DFT results

Compound  Symmetry  Method  Remark  Mixing enthalpy with respect to C222 Ti<sub>3</sub>VO<sub>8</sub> and C222 Hf<sub>3</sub>VO<sub>8</sub> [meV per atom]
monoclinic hafnium titanium vanadium oxide HfTi<sub>2</sub>VO<sub>8</sub>  No. 3  r²SCAN  doubtful: it includes the strain energy of another functional's geometry  8.013